{"formula": "AcBr₂I", "sg": "Cmcm, orthorhombic", "case": "(010) facet, 12.2 Å film", "xc": "r2SCAN", "valence band maximum below the vacuum level [eV]": 6.78}
{"formula": "ordered Rb₀.₅K₀.₅PbAs", "sg": "P3m1, trigonal", "case": "strontium substituting for rubidium, 1 in 4", "xc": "HLE17", "calculated widest DOS gap near the Fermi level E_F [eV]": 0.600, "calculated electronic gap between occupied and empty levels [eV]": 0.000}
{"formula": "Zr₂WVC₄", "sg": "R3m, rhombohedral", "case": "(112̄0) facet, 7.9 Å film", "xc": "HSE12s", "calculated VBM–CBM gap [eV]": 0.00}
{"formula": "Ca₂Pd₆Sb₃", "sg": "P6̄2m, hexagonal", "xc": "optB88-vdW", "density of electronic states g(E) within roughly 0.4 eV on either side of the Fermi level [states/eV per atom]": 0.397}
{"formula": "L12 CrPt₃", "sg": "Pm3̄m, cubic", "case": "(311) facet, 5.8 Å film", "xc": "PET-OMat-S (machine-learned potential)", "surface energy [J m⁻²]": 2.10}
{"formula": "HfBr₂I₂", "sg": "P1̄, triclinic", "xc": "LDA", "calculated widest DOS gap near the Fermi level E_F [eV]": 2.198, "calculated electronic gap between occupied and empty levels [eV]": 2.198}
{"formula": "LaIrAs2", "sg": "R-3m", "case": "neutral Ir vacancy, 32-atom cell, from the pure elements", "xc": "PET-MAD-S 1.6 (machine-learned potential)", "energy of formation [eV]": 2.30}
{"formula": "Ti₆Ir₇Al₁₆", "sg": "Fm3̄m, cubic", "case": "mercury substituting for aluminum (13-fold site), 1 in 16", "xc": "HSE06", "density of electronic states g(E) within roughly 0.4 eV on either side of the Fermi level [states/eV per atom]": 0.433}
{"formula": "Sc₄Pt₂CuZn", "case": "(112̄0)-oriented film, about 9 Å thick ({110} on the underlying cubic axes)", "xc": "HSE06", "density of electronic states g(E) within roughly 0.2 eV on either side of the Fermi level [states/eV per atom]": 0.599}
{"formula": "rhombohedral bismuth telluride", "sg": "R3̄m, rhombohedral", "case": "manganese substituting for bismuth, 1 in 14", "xc": "AM05+U+SOC", "remark": "doubtful: the moment doesn't fit the electron count, so bands are partly filled on this k-mesh", "net spin magnetisation per cell [μB]": 4.485, "largest on-site spin moment [μB]": 4.502, "largest magnitude of the atomic orbital moment μ_L [μB]": 0.019}
{"formula": "ruthenium monoboride", "sg": "P6̄m2, hexagonal", "case": "(112̄0) facet, 7.1 Å film", "xc": "r2SCAN", "nearest-neighbor distance averaged over all atoms [Å]": 2.088, "separation of the film's two opposite outermost atomic planes [Å]": 5.625, "minimum atomic pair distance r_min [Å]": 2.017}
{"formula": "Bi₃GaO₆", "sg": "P2₁/c, monoclinic", "case": "(001) facet, 16.2 Å film", "xc": "PBEsol", "remark": "doubtful: the cells may differ in a second way, such as a distortion that only some of them made, so their differences needn't come from the stated change", "surface energy [J m⁻²]": 0.76}
{"formula": "Zr₂GaSb₃", "sg": "P4̄m2, tetragonal", "case": "tungsten substituting for zirconium, 1 in 8", "xc": "HSE06", "remark": "doubtful: it includes the strain energy of another functional's geometry", "ΔE_sub [eV]": 2.89}
{"formula": "PtCu₄", "case": "(001)-oriented film, about 7 Å thick, with Fe for the outermost Cu", "xc": "HSE06", "calculated VBM–CBM gap [eV]": 0.00}
{"formula": "ZrTi₆Sb₆", "sg": "P6/mmm, hexagonal", "case": "(101̄1) facet, 8.6 Å film", "xc": "HSE06", "calculated VBM–CBM gap [eV]": 0.00}
{"formula": "ordered Cd₀.₄Zn₀.₆Se", "sg": "R3m, rhombohedral", "case": "(112̄0) facet, 4.1 Å film", "xc": "r2SCAN+D3(BJ)-ATM", "valence band maximum below the vacuum level [eV]": 6.04}
{"formula": "Li₂SrSnSe₄", "sg": "I4̄2m, tetragonal", "case": "neutral strontium-on-lithium antisite, 32-atom cell, from the pure elements", "xc": "r2SCAN", "energy of formation [eV]": 0.03}
{"formula": "Zr₃NbN₃", "sg": "Cmcm, orthorhombic", "case": "(001) facet, 9.2 Å film", "xc": "r2SCAN", "nearest-neighbor distance averaged over all atoms [Å]": 2.187, "separation of the film's two opposite outermost atomic planes [Å]": 7.062, "minimum atomic pair distance r_min [Å]": 2.123}
{"formula": "thortveitite (scandium disilicate)", "case": "rhodium substituting for scandium, 1 in 8", "xc": "PBEsol", "ΔE_sub [eV]": 8.57}
{"formula": "Sc₅Fe", "sg": "C2/m, monoclinic", "case": "(100) facet, 20.4 Å film", "xc": "r2SCAN", "surface energy [J m⁻²]": 1.10}
{"formula": "MgHfSb", "sg": "P4/nmm", "case": "(001) surface, 22.0 Å film", "xc": "r2SCAN", "calculated VBM–CBM gap [eV]": 0.00}
{"formula": "Hf₃Zn₃N", "sg": "Fd3̄m, cubic", "case": "strontium substituting for hafnium, 1 in 12", "xc": "PBEsol", "ΔE_sub [eV]": 2.42}
{"formula": "AlSeO₄F", "sg": "P1̄, triclinic", "case": "neutral missing fluorine atom, 28-atom cell", "xc": "HSE06", "net spin magnetisation per cell [μB]": 1}
{"formula": "BaYMn4P4", "sg": "P4/mmm", "case": "neutral Ba-on-Y antisite, 40-atom cell, from the pure elements", "xc": "PBEsol", "energy of formation [eV]": 2.67}
{"formula": "Ca2Pb4Se3S3", "sg": "Pmmm", "xc": "PBEsol", "ΔH_f [eV atom⁻¹]": -1.04}
{"formula": "SrGaSi", "sg": "P-6m2", "case": "(11-20) surface, 22.9 Å film", "xc": "HSE06", "calculated VBM–CBM gap [eV]": 0.00}
{"formula": "Ni₆Ge₂Si", "sg": "P6̄2m, hexagonal", "case": "(101̄0) facet, 22.2 Å film", "xc": "HSE06", "remark": "doubtful: it includes the strain energy of another functional's geometry", "surface energy [J m⁻²]": 1.95}
{"formula": "Heusler ScPd2In", "sg": "Fm-3m", "xc": "rVV10", "density of electronic states g(E) within roughly 0.2 eV on either side of the Fermi level [states/eV per atom]": 0.528, "average band velocity magnitude at E_F [10⁵ m/s]": 6.150}
{"formula": "CsBeCuS₂", "sg": "Cmme, orthorhombic", "case": "gallium substituting for beryllium, 1 in 8", "xc": "MS0", "calculated widest DOS gap near the Fermi level E_F [eV]": 1.732, "calculated electronic gap between occupied and empty levels [eV]": 0.000}
{"formula": "Ti5Ni4P4", "sg": "P-1", "case": "Pt substituting for Ni, 1 in 8", "xc": "r2SCAN+rVV10", "density of electronic states g(E) within roughly 0.4 eV on either side of the Fermi level [states/eV per atom]": 0.630}
{"formula": "W₃Se₂", "sg": "I4/mmm, tetragonal", "xc": "OFR2", "density of electronic states g(E) within roughly 0.4 eV on either side of the Fermi level [states/eV per atom]": 0.732}
{"formula": "Mg₄Pt₄ZnIn₃", "sg": "P4̄3m, cubic", "xc": "PBEsol", "K_0 [GPa]": 91}